DFT results

When Zn3Al24O40 (space group Cm) is calculated with r²SCAN, the bulk modulus K is 202 GPa.
When GaCaP (space group Pnma) is calculated with r2SCAN+rVV10, the bulk modulus K is 60 GPa.
We ran r2SCAN+rVV10 on Cu3AsS4 (space group I-42m) and found that its bulk modulus K is 86 GPa.
We ran r²SCAN on cesium orthophosphate (space group Pnma) and found that its bulk modulus K is 31 GPa.